First-principles data

Cu2 Ni3 Ru2 in R3m / PBEsol+DMFT / maximum long-time d-shell magnetic moment in the paramagnetic phase 0.266 μB / largest instantaneous d-shell magnetic moment 1.576 μB / quasiparticle mass enhancement factor m*/mb 1.678
Y2Sn3Sb in I41/amd, neutral Y-on-Sn antisite (12-fold site), 24-atom cell, from the pure elements / LAK (remark: doubtful: it includes the strain energy of another functional's geometry) / formation energy 1.13 eV
N4 Sc3 Zr2 in R-3m / r2SCAN+SOC (remark: doubtful: it includes the strain energy of another functional's geometry) / E_f -1.88 eV per atom
Na8 Sb1 Se7 in Cm, far pair / PBEsol / pair interaction energy (negative = attractive) -0.473 eV
Mg2Cd3S5 in Imm2 / HISS+SOC / computed smallest direct gap 3.219 eV
Ba1 Cu1 Sr2 in R3m, Sc substitutional on Sr (site 1 of 2), 1 in 14 / WC (remark: doubtful: it includes the strain energy of another functional's geometry) / ΔE_sub 0.19 eV
Ba1 Ca3 Pd1, (10-10)-oriented film, about 14 Å thick (on the ordered crystal's own axes), with Eu for the outermost Ba / PBEsol / work function 2.78 eV
Hf1 Mo1 O4 (100) in Cmmm, 13.4 Å film / r2SCAN / avg. NN distance rNN 1.980 angstrom / distance between the top and bottom atomic planes of the slab 12.83 angstrom / minimum nearest-neighbour distance 1.887 angstrom
N4 V3 W3 in P4mm / PBEsol / E_f -0.76 eV per atom
manganese tetraphosphide in Cc, Fe substitutional on Mn (site 2 of 2), 1 in 8 / r2SCAN / length of lattice vector a 5.092 angstrom / b-axis length 10.50 angstrom / c-axis lattice parameter 10.91 angstrom / average distance from the impurity site to the 6 nearest atoms 2.275 angstrom / atomic volume change ΔΩ/Ω0 0.371 %
Zr2TeSe in Pmc21 / SevenNet-0 (machine-learned potential) (remark: doubtful: the cell and its end members may not have kept one structure) / mixing energy relative to ZrTe and ZrSe in the Pnma structure 61.88 meV atom⁻¹
Pu2O2S in P-3m1, neutral S vacancy, 30-atom cell, from the pure elements / TM (remark: doubtful: it includes the strain energy of another functional's geometry) / formation energy 4.61 eV
Ag4 Cd1 Hg1 Se2 Si2 Te6 in Cm / r2SCAN / CBM effective mass 0.09 m0
lithium oxide (110) in Fm-3m, 11.3 Å film / PBEsol / valence band maximum below the vacuum level 4.92 eV
tetragonal silicon disulfide, Ga substitutional on Si, 1 in 8 / DD-r2SCANH (remark: doubtful) / M_tot per cell 1 μB
MnPt2Al in P4/mmm, (110) surface, 12.1 Å film / r2SCAN (remark: not the ground state) / work function 4.72 eV
Hf2 Pb1 S4 Te4 Zr1, two-dimensional (2D) nanosheet / WC (remark: doubtful: it includes the strain energy of another functional's geometry) / ΔE_mix vs. isostructural 2D HfZrS2Te2 and 2D HfPbS2Te2 -4.991 meV atom⁻¹
Cu1 Ga4 Ni2 Y1 in R-3m / r2SCAN / E_f -0.42 eV per atom
monoclinic silver carbonate, Si substitutional on C, 1 in 6 / HSE06 (remark: doubtful: it includes the strain energy of another functional's geometry) / ΔE_sub -3.20 eV
Lu1 Na1 Se2 (11-20) in R-3m, 10.0 Å film / sX-LDA / computed bandgap 2.21 eV
Ga1 In2 P1 Sb2 (100) in I-4m2, 4.4 Å film / LDA / electron affinity χ 4.00 eV
Sc2CoGa, (110) film, about 9 Å thick, with Ru for the outermost Ga / PBEsol / work function 3.79 eV
Ni1 Rh1 Si4 in R-3m / PET-OMat-S (machine-learned potential) / bulk modulus 153 GPa
Pd3 Sc2 Sn2 (11-20) in R3m, 6.8 Å film / PBEsol / surface energy per unit area 1.34 J/m^2